Calculations on HfGe$_{3}$O$_{8}$ (space group Pm, No. 6) with GGA-PBEsol yield a mean distance from the Ge site to its 5 nearest neighbours of 1.853 Å.
With GGA-PBE, we obtain for GePSe$_{3}$ (space group P2$_{1}$/c, No. 14) a mean distance from the Ge site to its 5 nearest neighbours of 2.913 Å.
With GGA-PBE, we obtain for hafnium germanate (space group Pc, No. 7) a mean distance from the Ge site to its 5 nearest neighbours of 1.885 Å.
With GGA-PBEsol, we obtain for zirconium germanate (space group P2$_{1}$/m, No. 11) a mean distance from the Ge site to its 5 nearest neighbours of 1.849 Å.